C$_2$H$_6$ON$_2$ (001) [P2$_1$/c] was studied in r²SCAN+rVV10, where its surface energy equals 0.14 J/m².

Within r²SCAN+rVV10, InTe$_3$ [P$\bar{3}$m1] is found to have a volume of 35.4 Å³ per atom.

SiC [Pmn2$_1$] was studied in DFT (r2SCAN), where its net magnetic moment equals 0.00 μB per atom.

HfSiO$_4$ (100) [I4$_1$/amd] was studied in r²SCAN+rVV10, where its surface energy equals 1.37 J/m².

Bi$_{23}$MoAs$_8$Te$_{24}$ [P1] was studied in r²SCAN+rVV10, where its volume equals 33.0 Å³ per atom.

Sr$_2$TeBr$_2$ [P$\bar{3}$m1] was studied in r²SCAN+rVV10, where its formation energy equals -2.24 eV per atom.

CuZn2NiS4 [I-42m] was studied in hybrid DFT (HSE06), where its calculated band gap equals 0.63 eV.

ScZrHgB$_3$ [P$\bar{3}$m1] was studied in DFT (r2SCAN), where its volume equals 13.1 Å³ per atom.

Se$_5$S [P1] was studied in r²SCAN+rVV10, where its formation energy equals 0.04 eV per atom.

CuInS$_2$ (120) [Pna2$_1$] was studied in DFT (r2SCAN) (remark: on (120), next to In and S), where its barrier to splitting gaseous H2 in r2SCAN equals 0.58 eV, its barrier to splitting adsorbed H2 in r2SCAN equals 0.65 eV, its transition-state energy for splitting H2 in r2SCAN equals 0.58 eV and its energy of H2's fragments side by side in r2SCAN equals -0.37 eV.

KAgCuSbS$_4$ [I$\bar{4}$] was studied in the study of doping limits (r²SCAN, against HSE06's band edges), where its n-type doping limit below the conduction-band bottom equals 0.81 eV.

Within r²SCAN+U, MnSb2SiO6 [P-1] is found to have a formation energy of -2.06 eV per atom.